First-principles data

| formula | space group | functional | ΔH$_f$ [eV per atom] | measured |
|---|---|---|---|---|
| SrO (strontium oxide) | P6$_3$/mmc | optB86b-vdW | -2.86 | SrO (NaCl type, Fm-3m): formation enthalpy = -592 kJ/mol (298 K) |
| monoclinic Ce1 Cl2 F6 | C2 | r2SCAN+rVV10 | -2.32 | - |
| CaZn(SCN)$_4$ | C2 | r²SCAN | -0.20 | - |
| Ba2TiSnO6 | Amm2 | r2SCAN+rVV10 | -3.03 | - |
| NiGe (nickel germanide) | P4/nmm | r²SCAN | -0.14 | - |
| Li$_2$Ni$_2$TiO$_5$ | C2 | r2SCAN+U | -2.20 | - |
| K$_2$MgSnSe$_4$ | I$\bar{4}$2m | r2SCAN+rVV10 | -1.18 | - |
| SrSnTeO$_6$ | P312 | HSE06 | -1.81 | - |
| La$_2$In | Cmmm | r²SCAN | -0.43 | - |
| FeCuAl$_3$ | P3m1 | r²SCAN | -0.21 | - |
| Li2MgIrGe | R3m | r²SCAN | -0.41 | - |
| ordered Cd$_{0.5}$Zn$_{1.5}$TiO$_4$ | C2 | r²SCAN | -2.25 | - |
| Mg$_4$P$_2$Te | I$\bar{4}$m2 | HSE06 | -0.78 | - |
| Li$_2$MoO$_4$ (lithium molybdate) | Fd$\bar{3}$m | r²SCAN | -2.31 | Li2MoO4 (hexagonal, R-3): formation enthalpy = -1521 kJ/mol |
| NaMgSb | F-43m | r²SCAN | -0.59 | - |
| AgF | P63/mmc | r²SCAN | -1.14 | AgF (NaCl type, Fm-3m): formation enthalpy = -48.5 kcal/mol, or -1.05 eV/atom (298 K) |
| CsRbAu2Cd | Imm2 | r²SCAN | -0.25 | - |
| NaSrSn2P2 | P4mm | r2SCAN+rVV10 | -0.50 | - |
| Nb$_9$Pd | Cmmm | r2SCAN+rVV10 | -0.07 | - |
| BaIn2Sb2 | P-6m2 | r2SCAN+rVV10 | -0.64 | - |
| CsOCN | P4mm | r²SCAN | -1.07 | - |
| La$_6$Ge$_3$I$_5$ | C2/m | r2SCAN+rVV10 | -1.45 | - |
| NaBaAs | F$\bar{4}$3m | r2SCAN+rVV10 | -1.01 | - |
| CsBa$_2$SnS$_4$Cl | P2$_1$/c | r2SCAN+rVV10 | -1.87 | - |
| NH4GaBr4 | I41/a | HSE06+D3 | -0.76 | - |
| Hg2BO3 | C2/m | r2SCAN+rVV10 | -1.21 | - |
| Nd$_8$Ti$_8$O$_{19}$Se$_9$ | C2/m | r²SCAN | -2.98 | - |
| ZnZrN2 | R-3m | r2SCAN+D4 | -1.05 | - |
| TbSc$_4$S$_5$ | R$\bar{3}$m | r²SCAN | -2.14 | - |
| ordered Cs$_{0.5}$Na$_{0.5}$As | C222$_1$ | r2SCAN+rVV10 | -0.57 | - |
| LaPtB | P2$_1$3 | r²SCAN | -0.82 | - |
| ZrTaTc$_2$ | Fm$\bar{3}$m | r²SCAN | -0.49 | - |